formula, case, method, remark, ¹⁷O quadrupole coupling constant (C_Q) [MHz]
amorphous InGaZnO4 of low density (4.75 g/cm³), "O atom (bonded to 3 In and 1 Zn; 3.09 Å from the defect) at an O vacancy holding two H (charge 0; as two H on metals; the missing O was bonded to 1 In, 1 Ga and 1 Zn; nearest metals Ga at 2.0 Å, Zn at 2.2 Å, In at 2.2 Å, Ga at 3.0 Å and Zn at 3.7 Å)", HSE06 on r2SCAN geometries, such values missed their lab check; a learned potential made the glass, 2.65